Calculated properties

Task: estimate the vdW-DF2 result for MoF6 adsorbed on bare Ru(0001) (coverage 0.99 per nm², intact) (remark: at best metastable, as a reacted form is lower in r2SCAN+rVV10).
Answer: closest bonding distance of adsorbate Mo to surface Ru 2.57 Å